Simulation summary

Formula	Space group	Case	experiment	Theory	Remark	Result
Fe5Ge	P-3m1, no. 164	neutral point defect Fe_Ge, 36-atom cell, Fe-rich	-	SOGGA	doubtful: it includes the strain energy of another functional's geometry	defect formation enthalpy ΔHf 0.34 eV
Zr2MgAs2(101)	P4/mbm, no. 127	12.8 Å film	-	LDA	doubtful: it includes the strain energy of another functional's geometry	surface energy per unit area 1.74 J/m^2
ScMg15	P-6m2, no. 187	-	-	HSE06	-	electronic density of states near the Fermi level (within about 0.4 eV) 0.405 states/eV per atom
Ag6Ba2As5	I4/mmm, no. 139	neutral point defect V_Ba, 26-atom cell, from the pure elements	-	OFR2	doubtful: it includes the strain energy of another functional's geometry	defect formation enthalpy ΔHf 3.83 eV
Zr6GeSb2	P-62m	(10-10) surface, 13.0 Å film	-	r2SCAN	-	electronic density of states near the Fermi level (within about 0.2 eV) 0.801 states/eV per atom
Ni8BC3	P422, no. 89	-	-	r2SCAN	-	E_form 0.29 eV/atom
AlTi2C MAX phase	-	point defect Fe_Al, 1 in 8	-	mBEEF	-	electronic density of states near the Fermi level (within about 0.4 eV) 0.506 states/eV per atom; spin polarization near the Fermi level -5.44 %; total spin magnetic moment of the cell 2.468 μ_B; largest on-site spin moment 2.895 μ_B
Pb2Ti6O	P-3m1, no. 164	-	-	PBEsol+DMFT	-	largest paramagnetic-state d-shell local moment at long times 0.310 μ_B; maximum short-time (τ = 0) d-shell moment 1.676 μ_B; QP mass enhancement 1.377
Ti4Fe	I4/m	(100) surface, 3.5 Å film	-	r2SCAN	-	average nearest-neighbour interatomic distance 2.440 Å; slab thickness d between the centres of the outermost atoms 2.299 Å; shortest interatomic distance 2.390 Å
CoHfSi	Pnma, no. 62	point defect Pd_Co, 1 in 8	-	HSE06	-	substitutional energy -0.79 eV
Al5Ni3PtIr(110)	P4mm, no. 99	4.1 Å film	-	SevenNet-0 (machine-learned potential)	-	surface energy per unit area 1.47 J/m^2
ordered Sn0.0625Ge0.6875Si0.25	P1, no. 1	neutral point defect V_Ge (site 11 of 11), 32-atom cell	-	GFN1-xTB (tight binding)	-	electronic density of states near the Fermi level (within about 0.4 eV) 0.261 states/eV per atom
ZB indium(III) arsenide	-	-	band gap 0.36 eV (sphalerite, at Γ)	mBJ	-	theoretical largest spacing between adjacent energy levels near the Fermi level 0.554 eV; theoretical energy gap between occupied and unoccupied states 0.554 eV
Cd2ZnS2Te	Imm2	(100) surface, 4.1 Å film	-	HSE06	-	E_vac − E_CBM 3.22 eV
ScNi5Al4	P4/mmm	Cu substituting for Ni (14-fold site), 1 in 20	-	rev-vdW-DF2	-	electronic density of states near the Fermi level (within about 0.4 eV) 0.490 states/eV per atom
In5Ga2P7	P1	Pb substituting for In (site 3 of 5), 1 in 10	-	r2SCAN	-	substitutional energy 1.75 eV